DFT results

With r²SCAN, we obtain for an O atom (bonded to 1 In and 3 Zn; 3.37 Å from the defect) at an O vacancy holding one H (charge -1; as H on metal; the missing O was bonded to 3 In and 1 Zn; nearest metals Zn at 1.7 Å, In at 1.9 Å, In at 2.7 Å, Zn at 3.1 Å and In at 3.2 Å) in a-In–Ga–Zn–O with cation ratio In:Ga:Zn = 5:1:6 (remark: such values missed their lab check; a learned potential made the glass; metals trap two of the electrons, and in HSE06 such forms are almost never as stable as charge +1) a nuclear quadrupole coupling constant C_Q of ¹⁷O of -1.87 MHz and a ηQ of 0.82. With HSE06 on r2SCAN geometries, we obtain for an O atom (bonded to 2 Ga and 1 Zn at 1.83 to 2.04 Å) in amorphous Ga-Zn-O with Ga:Zn = 1:1 (sample 7, generated by quenching, no defect introduced) (remark: such values missed their lab check; a learned potential made the glass) a nuclear quadrupole coupling constant C_Q of ¹⁷O of 4.60 MHz. Calculations on an O atom (bonded to 2 In and 1 Ga; 3.47 Å from the defect) at an O vacancy holding one H (charge +1; as H on metal; the missing O was bonded to 1 In and 2 Ga; nearest metals In at 1.6 Å, Ga at 1.9 Å, Ga at 3.2 Å, In at 3.2 Å and Ga at 3.3 Å) in amorphous In-Ga oxide (In:Ga = 2:1) with HSE06 on r2SCAN geometries (remark: such values missed their lab check; a learned potential made the glass; includes a lasting rearrangement of the glass) yield a nuclear quadrupole coupling constant C_Q of ¹⁷O of 5.30 MHz. With HSE06 on r2SCAN geometries, we obtain for an O atom (bonded to 2 Ga and 1 Zn; 2.72 Å from the defect) at interstitial H (charge -1; as H on metal; nearest metals Zn at 1.6 Å, Ga at 1.7 Å, Ga at 3.2 Å, Ga at 3.5 Å and Zn at 3.6 Å) in a-In–Ga–Zn–O with cation ratio In:Ga:Zn = 2:3:1 (remark: such values missed their lab check; a learned potential made the glass; usually not the lowest form at this charge) a nuclear quadrupole coupling constant C_Q of ¹⁷O of 4.39 MHz. Calculations on an O atom (bonded to 1 In and 2 Ga; 3.75 Å from the defect) at an O vacancy (charge +2; the missing O was bonded to 3 In; nearest metals In at 2.7 Å, In at 2.7 Å, Ga at 2.8 Å, In at 2.9 Å and In at 3.2 Å) in amorphous In-Ga oxide (In:Ga = 1:1) with LAK on r2SCAN geometries (remark: such values missed their lab check; a learned potential made the glass) yield a nuclear quadrupole coupling constant C_Q of ¹⁷O of 5.61 MHz. Calculations on an O atom (bonded to 3 In and 1 Ga at 1.93 to 2.56 Å) in amorphous In-Ga-O with In:Ga = 1:2 (sample 5, generated by quenching, no defect introduced) with r²SCAN (remark: such values missed their lab check; a learned potential made the glass) yield a nuclear quadrupole coupling constant C_Q of ¹⁷O of 3.45 MHz and a ηQ of 0.47. Calculations on an O atom (bonded to 2 In and 1 Ga; 2.83 Å from the defect) at an O vacancy holding one H (charge +1; as H on metal; the missing O was bonded to 3 In and 1 Ga; nearest metals Ga at 1.9 Å, In at 2.3 Å, In at 2.5 Å, In at 2.8 Å and In at 3.5 Å) in amorphous In-Ga-Zn oxide (In:Ga:Zn = 10:1:1) with HSE06 on r2SCAN geometries (remark: such values missed their lab check; a learned potential made the glass) yield a nuclear quadrupole coupling constant C_Q of ¹⁷O of -3.48 MHz. With HSE06 on r2SCAN geometries, we obtain for an O atom (bonded to 3 Ga; 3.83 Å from the defect) at interstitial H (charge +1; as a hydroxyl; nearest metals Ga at 2.4 Å, Zn at 2.6 Å, Ga at 2.6 Å, Zn at 3.1 Å and Ga at 3.1 Å) in amorphous Ga-Zn-O with Ga:Zn = 5:1 (remark: such values missed their lab check; a learned potential made the glass; includes a lasting rearrangement of the glass) a nuclear quadrupole coupling constant C_Q of ¹⁷O of 6.17 MHz.